DFT results

## BaCaB4F16 (space group C2/m)
SOGGA results
conduction-band effective mass: 1.29 mₑ

## KCa2O6I (space group R3), neutral Ca vacancy (site 1 of 2), 40-atom cell
DD-r²SCANH results
theoretical largest Eg near the Fermi energy: 3.160 eV
theoretical HOMO-LUMO gap: 1.262 eV
cell spin magnetic moment: 2 μ_B
largest local magnetic moment (spin contribution): 0.504 μ_B

## Ba1 O6 Sr5 (space group C2/m, monoclinic), H incorporated on the O sublattice (site 1 of 2), 1 in 18
r2SCAN meta-GGA results
lattice parameter along the a axis: 6.416 Å
unit-cell parameter b: 11.12 Å
unit cell dimension c: 6.408 Å
avg. dopant–NN distance (6 neighbors): 2.721 Å
change in cell volume per atom: 0.256 %

## (010)-oriented Al3 In2 Sb5 surface (space group Imm2, orthorhombic), 11.1 Å film
sX-LDA results
theoretical band gap: 0.94 eV